Computed values

| Formula | Space group | System | Theory | Remark | Energy ΔE above the bulk crystalline phase (T = 0 K) [eV/atom] | Surface excess energy based on nominal area at 0 K [J/m2] |
|---|---|---|---|---|---|---|
| ditantalum nitride (Ta2N) | P-3m1, trigonal | unsupported Ø 0.65 nm nanowire with [0001] axial orientation, made, 12 atoms per unit cell, composition Ta8N4 | r2SCAN | not checked against measurements; magnetic here, unlike the bulk, perhaps spuriously | 1.526 | 2.95 |